Simulation summary

According to r²SCAN+rVV10, the reaction Hf-N + HCl → Hf-Cl + H-N of one molecule with one Hf-N bond in non-crystalline Hf2Si2O5N2 (at one 2.12 Å bond picked for a low transition state, with the attacked Hf bonded to 3 O and 2 N, and the leaving N to 1 Si and 2 Hf at angles of 99° and 135° to the bond, in the product) (remark: a learned potential made the glass; the attacked bond doesn't fully break) has a distance from the attacked Hf to the leaving N of 2.23 Å, a distance from the attacked Hf to the molecule's Cl of 2.58 Å, a distance from the molecule's Cl to the transferred H of 2.89 Å and a distance from the leaving N to the transferred H of 1.04 Å.